DD-PBE0 on HSE06 geometries run on monoclinic hafnium oxide, V_O–Zr_Hf, charge -1, spin 1/2, on the O site with 4 Hf at a mean 2.20 Å, about C1 symmetry, nucleus: Hf with 7 O at 2.05 to 2.26 Å, 3.41 Å from the atom with the most spin (remark: hardly checked against measurements for such a metal; the orbital term is left out, and may be large; the isotropic part lacks core polarization) finished: isotropic ¹⁷⁷Hf hyperfine coupling a = 7.92 MHz, axial ¹⁷⁷Hf hyperfine coupling b (A∥ = a + 2b) = -0.19 MHz